Computed values

rock-salt KI, (001) surface plane, film thickness 17.5 Å by DFT-PBE -> ionization potential 5.72 eV [measured: KI (Fm-3m): ionisation energy = 7.19 eV (photoelectric threshold)]
Mo4S2Se5Te [P3m1, trigonal], Cl(Se) (site 4 of 5), doped with 20% chlorine by DFT (LDA) -> computed gap between filled and empty levels 0.000 eV